Computed values

Calculations on an O atom (bonded to 1 Ga and 2 Zn at 1.81 to 1.98 Å) in amorphous InGaZnO4 of low density (5.24 g/cm³) (defect-free, quenched sample 6) with r2SCAN (remark: such values missed their lab check; a learned potential made the glass) yield a ¹⁷O C_Q of 5.40 MHz and a η$_Q$ of 0.39.